Zr3W [Pm-3n] by DFT-HSE06 → calculated bandgap energy 0.00 eV
TaNbV3 intermetallic [No. 8] by r2SCAN+SOC → electronic density of states near the Fermi level (within about 0.2 eV) 1.457 states/eV per atom